| Crystal | Symmetry | Functional | Result |
|---|---|---|---|
| Tl<sub>2</sub>LaYS<sub>4</sub> | P2/m | r²SCAN+rVV10 | yttrium 4d occupation number per atom 1.7; sulfur 3p occupation number per atom 4.7; S 3p-band center vs. VBM (occupied states) -2.32 eV |
| PdAuAl<sub>4</sub> | P4/mmm | DFT-r2SCAN | palladium 4d occupation number per atom 9.3; occupied Pd 4d band centre relative to E<sub>F</sub> -4.36 eV; gold 5d occupation number per atom 9.5; occupied Au 5d band centre relative to E<sub>F</sub> -6.19 eV; aluminum 3p occupation number per atom 2.1; occupied Al 3p band centre relative to E<sub>F</sub> -3.56 eV |
| K<sub>2</sub>Ac<sub>2</sub>RhO<sub>7</sub> | R-3c | DFT-r2SCAN | actinium 5f occupation number per atom 0.4; Ac 5f-band center vs. VBM (occupied states) -1.85 eV; oxygen 2p occupation number per atom 4.8; O 2p-band center vs. VBM (occupied states) -1.95 eV |
| NiMn<sub>3</sub>Cr<sub>2</sub>(PO<sub>4</sub>)<sub>6</sub> | P1 | r²SCAN+U | phosphorus 3p occupation number per atom 1.0; P 3p-band center vs. VBM (occupied states) -6.24 eV; oxygen 2p occupation number per atom 5.0; O 2p-band center vs. VBM (occupied states) -4.10 eV |
| La4AgSnO | Cmcm | DFT-r2SCAN | tin 5s occupation number per atom 1.4; occupied Sn 5s band centre relative to E<sub>F</sub> -7.04 eV; tin 5p occupation number per atom 3.1; occupied Sn 5p band centre relative to E<sub>F</sub> -1.67 eV; oxygen 2p occupation number per atom 4.7; occupied O 2p band centre relative to E<sub>F</sub> -5.27 eV |
| NiZn<sub>2</sub> | Cmcm | DFT-r2SCAN | nickel 3d occupation number per atom 9.1; occupied Ni 3d band centre relative to E<sub>F</sub> -1.86 eV; zinc 3d occupation number per atom 10; occupied Zn 3d band centre relative to E<sub>F</sub> -7.80 eV |
| C<sub>28</sub>H<sub>38</sub>Cl<sub>2</sub>Cu<sub>2</sub>N<sub>2</sub>P<sub>2</sub>PtS<sub>2</sub> | P-1 | r²SCAN+rVV10 | sulfur 3p occupation number per atom 3.8; S 3p-band center vs. VBM (occupied states) -3.24 eV; chlorine 3p occupation number per atom 5.6; Cl 3p-band center vs. VBM (occupied states) -3.36 eV |
| PbNiF<sub>6</sub> | R-3 | r²SCAN+U | fluorine 2p occupation number per atom 5.6; F 2p-band center vs. VBM (occupied states) -2.60 eV |